Simulation summary

compound; space group; theory; remark; result
CoGeNiSi; Pmn2₁, no. 31; PET-OMat-S (machine-learned potential); -; "shear modulus (Hill average) 66.49 GPa; Young's modulus (Hill average) 175.4 GPa; Poisson's ratio (Hill average) 0.319; longitudinal speed of sound in a polycrystal 5.914 km/s; transverse speed of sound in a polycrystal 3.050 km/s; elastic Debye temperature 436.0 K"
Ag₂Ni₅; C2/m, no. 12; PET-OMat-S (machine-learned potential); -; "shear modulus (Hill average) 42.92 GPa; Young's modulus (Hill average) 117.8 GPa"
NiPt₂Te₃; C2/m, no. 12; MACE-MPA-0 (machine-learned potential); -; "shear modulus (Hill average) 13.78 GPa; Young's modulus (Hill average) 37.74 GPa"
AlScSe₃; P3m1, no. 156; MACE-MPA-0+D3(BJ) (machine-learned potential); -; "shear modulus (Hill average) 23.00 GPa; Young's modulus (Hill average) 58.10 GPa; elastic constant C11 93.39 GPa; elastic constant C12 29.53 GPa; elastic constant C13 17.95 GPa; elastic constant C33 61.27 GPa"
ordered Ta₀.₂₅Nb₀.₇₅O₂; Cmmm, no. 65; MACE-MPA-0 (machine-learned potential); -; "shear modulus (Hill average) 75.37 GPa; Young's modulus (Hill average) 204.6 GPa"
GeSi₅Ta₃; C2, no. 5; PET-MAD-S 1.6 (machine-learned potential); -; "shear modulus (Hill average) 133.8 GPa; Young's modulus (Hill average) 315.1 GPa"
Si2COS; Cc; DFT-PBEsol; -; "shear modulus (Hill average) 52.54 GPa; Young's modulus (Hill average) 121.2 GPa; Poisson's ratio (Hill average) 0.154; longitudinal speed of sound in a polycrystal 7.217 km/s; transverse speed of sound in a polycrystal 4.617 km/s; elastic Debye temperature 603.6 K"
Ca4SeS3O12; Pm; MACE-MPA-0 (machine-learned potential); -; "shear modulus (Hill average) 27.17 GPa; Young's modulus (Hill average) 71.15 GPa; highest zone-centre vibration of the computed cell 876.8 cm⁻¹; energy of mixing from CaSeO3 and CaSO3 in the Pnma structure 5.877 meV/atom; Poisson's ratio (Hill average) 0.309; longitudinal speed of sound in a polycrystal 5.701 km/s"
K₂Pb₇; P3̄m1, no. 164; PET-OMAD-S (machine-learned potential); doubtful: it relaxed to a cell whose proportions differ from the given one's by over 8%; "shear modulus (Hill average) 5.25 GPa; Young's modulus (Hill average) 14.66 GPa; elastic constant C11 36.04 GPa; elastic constant C12 18.35 GPa; elastic constant C13 20.11 GPa; elastic constant C33 26.52 GPa"
Si₈TaTiV₂; C222, no. 21; PET-OMat-S (machine-learned potential); -; "shear modulus (Hill average) 121.1 GPa; Young's modulus (Hill average) 292.6 GPa; highest zone-centre vibration of the computed cell 451.3 cm⁻¹; energy of mixing from TiVSi4 and TaVSi4 in the F222 structure -3.171 meV/atom"
Ge₂N₂O; Cmc2₁, no. 36; DFT-r2SCAN; -; "shear modulus (Hill average) 65.78 GPa; Young's modulus (Hill average) 157.0 GPa; Poisson's ratio (Hill average) 0.193; longitudinal speed of sound in a polycrystal 6.164 km/s; transverse speed of sound in a polycrystal 3.800 km/s; elastic Debye temperature 520.4 K"
NiSi₄Ti; P4/mmm, no. 123; MACE-MPA-0 (machine-learned potential); -; "shear modulus (Hill average) 71.28 GPa; Young's modulus (Hill average) 181.9 GPa; elastic constant C11 214.3 GPa; elastic constant C12 75.09 GPa; elastic constant C13 107.1 GPa; elastic constant C33 212.2 GPa"